Simulation summary

Within LDA, CdMn3Te6Zn2 in P312, no. 149 (remark: not the ground state; doubtful: it includes the strain energy of another functional's geometry) is found to have a formation enthalpy of 0.1 eV atom⁻¹.
Within rVV10, ordered GeS0.25Te0.75 in Pm, no. 6 is found to have a formation enthalpy of -0.2 eV atom⁻¹.
Within PBE, ordered Hf0.5Zr0.5O2 in Pc, no. 7 is found to have a formation enthalpy of -3.5 eV atom⁻¹.
Within PBEsol, Na2O4W in Fd-3m, no. 227 is found to have a formation enthalpy of -2.2 eV atom⁻¹. Experimentally, it has a formation enthalpy of -370.2 kcal/mol (298 K).
AlBa2O6Ta in Fm-3m, no. 225 was studied in PBEsol, where its formation enthalpy equals -3.1 eV atom⁻¹.
Ag4Bi2Ca in R-3m, no. 166 was studied in PBE, where its formation enthalpy equals -0.2 eV atom⁻¹.
Within revPBE, ordered In0.6Al0.2Ga0.2P in Cm, no. 8 (remark: doubtful: it includes the strain energy of another functional's geometry) is found to have a formation enthalpy of -0.4 eV atom⁻¹.
FeNi2Pt in P-6m2, no. 187 was studied in SevenNet-l3i5 (machine-learned potential), where its formation enthalpy equals 0.0 eV atom⁻¹.
Within PBE, maslovite (BiPtTe) is found to have a formation enthalpy of -0.3 eV atom⁻¹.
Within r2SCAN, GeMg2O6Ti in R3, no. 146 (remark: doubtful: it includes the strain energy of another functional's geometry) is found to have a formation enthalpy of -2.8 eV atom⁻¹.
Within PET-OMAD-S (machine-learned potential), MoTaW14 in I-42m, no. 121 is found to have a formation enthalpy of 0.1 eV atom⁻¹.
ordered Zr0.5Ti0.5Si in Pmc21, no. 26 was studied in PBE, where its formation enthalpy equals -0.8 eV atom⁻¹.
Bi3SbSe3Te3 in Cm was studied in PBE+D3(BJ), where its formation enthalpy equals -0.3 eV atom⁻¹.
Within PBE, ordered Si0.25Ge0.75O2 in C2, no. 5 is found to have a formation enthalpy of -1.9 eV atom⁻¹.
GeIn2Te4 in R-3m, no. 166 was studied in PET-OMat-S (machine-learned potential) (remark: doubtful: it includes the strain energy of another functional's geometry), where its formation enthalpy equals -0.2 eV atom⁻¹.
Within PET-OMAD-S (machine-learned potential), WSiC2 in P3m1 is found to have a formation enthalpy of 0.3 eV atom⁻¹.
ordered Sc0.8Al0.2N in Immm, no. 71 was studied in PET-OMAD-S (machine-learned potential), where its formation enthalpy equals -1.9 eV atom⁻¹.
ordered Na0.5Li0.5Se in P3m1, no. 156 was studied in SCAN (remark: doubtful: it includes the strain energy of another functional's geometry), where its formation enthalpy equals -1.0 eV atom⁻¹.
Within PW91, B3In2Sc9Sn in P-3m1, no. 164 is found to have a formation enthalpy of -0.5 eV atom⁻¹.
CsKO in F-43m, no. 216 was studied in MACE-MPA-0 (machine-learned potential), where its formation enthalpy equals -1.0 eV atom⁻¹.
Within r2SCAN+D3(BJ), In4TeSeS2 in Pm is found to have a formation enthalpy of -0.6 eV atom⁻¹.
Within PET-OMat-S (machine-learned potential), Al2NbNi in I-4m2, no. 119 is found to have a formation enthalpy of -0.3 eV atom⁻¹.
Within PET-OMat-S+D3(BJ) (machine-learned potential), Bi2Sb4Se6Te3 in C2/m is found to have a formation enthalpy of -0.2 eV atom⁻¹.
Fe2Ni9Pt in P4/mmm, no. 123 was studied in MACE-MPA-0 (machine-learned potential), where its formation enthalpy equals -0.1 eV atom⁻¹.
A sheet of Mo3Se5Te in Cm (1 layer) was studied in optB86b-vdW (remark: doubtful: it includes the strain energy of another functional's geometry), where its formation enthalpy equals -0.5 eV atom⁻¹.
Within MACE-MPA-0 (machine-learned potential), ordered In0.5Ga0.5Te in I222, no. 23 is found to have a formation enthalpy of -0.3 eV atom⁻¹.
Within PBEsol, AlB2-type B2Lu is found to have a formation enthalpy of -0.7 eV atom⁻¹.
Y2Lu2O3S3 in Pm was studied in r2SCAN (remark: doubtful: it includes the strain energy of another functional's geometry), where its formation enthalpy equals -3.1 eV atom⁻¹.
Within PBEsol, ZnCd3O4 in Pm-3m is found to have a formation enthalpy of -1.1 eV atom⁻¹.
A sheet of WSSe in R3m (1 layer) was studied in rVV10 (remark: doubtful: it includes the strain energy of another functional's geometry), where its formation enthalpy equals -0.6 eV atom⁻¹.
Within PBE, RuRhAl2 in P4/mmm is found to have a formation enthalpy of -0.9 eV atom⁻¹.
GeSc2TeS3 in Imm2 was studied in PBE (remark: doubtful: it includes the strain energy of another functional's geometry), where its formation enthalpy equals -1.1 eV atom⁻¹.